## cubic gallium arsenide, cobalt at an interstitial site (Co_i), charge +1, spin 1, about Td symmetry, nucleus: As with 4 Ga at 2.45 to 2.46 Å, 6.34 Å from the atom with the most spin, mean of 24 alike
PBEsol on HSE06 geometries results
remark: the isotropic part lacks core polarization; in a test radical the isotropic part was over 25% off the all-electron value
⁷⁵As isotropic hyperfine coupling constant a_iso: 1.96 MHz
⁷⁵As anisotropic HFCC (A∥ − A_iso)/2: 0.64 MHz